Simulation summary

| Formula | Symmetry | Theory | Remark | E_form [eV/atom] |
|---|---|---|---|---|
| MnMoPtNi | Pmmm | WC | doubtful: it includes the strain energy of another functional's geometry | -0.1 |